Within RPBE//r²SCAN+rVV10, the removal of one surface atom as SiF2(g) on Si(111), each top Si atom capped by one H, after adsorption of 1.7 HF nm⁻² (1.15 nm^2 surface supercell) (remark: not checked against measurements; a rebuilt layer, which a real surface needn't reach; an upper bound) is found to have an energy cost of removal at the easiest site found, with any ligands abstracted from the surface of 1.18 eV.